DFT results

PET-OMat-S (machine-learned potential) predicts that cubic InIrZnZr (F-43m) (uniaxially strained by -1% along [110]) has a strain-induced change in total energy of 0.127 meV per atom and a uniaxial stress σ (positive in tension) of -0.297 GPa.